When Br2Se2U in No. 12 is calculated with r2SCAN+rVV10 shifted to the HSE06 gap, the refractive index at long wavelengths is 2.26, the electronic permittivity is 5.12, the refractive index at 589 nm is 2.43, the birefringence at long wavelengths is 0.172, the birefringence at 589 nm is 0.204 and the onset of direct absorption at 1 per μm is 2.34 eV. When Rb2HgMnCl6 in Fm-3m is calculated with r2SCAN+U+rVV10 shifted to the HSE06 gap, the refractive index at long wavelengths is 1.86, the electronic permittivity is 3.47, the refractive index at 589 nm is 1.94, the onset of direct absorption at 1 per μm is 3.02 eV, the calculated onset above band gap is 1.29 eV and the onset of direct absorption at 10 per μm is 3.50 eV. When C7H13EuN2O12 in P-1 is calculated with r2SCAN+rVV10 shifted to the HSE06 gap, the refractive index at long wavelengths is 1.66, the electronic permittivity is 2.75, the refractive index at 589 nm is 1.69, the birefringence at long wavelengths is 0.203, the birefringence at 589 nm is 0.225 and the Abbe number is 21. We ran r2SCAN+rVV10 shifted to the HSE06 gap on BaSi<sub>2</sub>As<sub>2</sub> in P4<sub>2</sub>mc and found that its refractive index at long wavelengths is 3.28, its electronic permittivity is 10.8, its refractive index at 589 nm is 4.05, its birefringence at long wavelengths is 0.254, its birefringence at 589 nm is 0.518 and its onset of direct absorption at 1 per μm is 1.84 eV. When MnCmO<sub>3</sub> in Pnma is calculated with r2SCAN+U shifted to the HSE06 gap, the refractive index at long wavelengths is 2.36, the electronic permittivity is 5.59, the refractive index at 589 nm is 2.54, the birefringence at long wavelengths is 0.112, the birefringence at 589 nm is 0.199 and the onset of direct absorption at 1 per μm is 2.57 eV. We ran r2SCAN shifted to the HSE06 gap on Rb<sub>3</sub>YAs<sub>2</sub>O<sub>8</sub> in P-3m1 and found that its refractive index at long wavelengths is 1.67, its electronic permittivity is 2.78, its refractive index at 589 nm is 1.68, its birefringence at long wavelengths is 0.010, its birefringence at 589 nm is 0.010 and its Abbe number is 55. When NaSrCoH6 in F-43m is calculated with r2SCAN shifted to the HSE06 gap, the refractive index at long wavelengths is 1.81, the electronic permittivity is 3.26, the refractive index at 589 nm is 1.84, the Abbe number is 34, the onset of direct absorption at 1 per μm is 4.70 eV and the calculated onset above band gap is 0.23 eV. We ran r2SCAN shifted to the HSE06 gap on Gd<sub>2</sub>RaF<sub>8</sub> in C2/m and found that its refractive index at long wavelengths is 1.55, its electronic permittivity is 2.41, its refractive index at 589 nm is 1.56, its birefringence at long wavelengths is 0.016, its birefringence at 589 nm is 0.016 and its Abbe number is 110.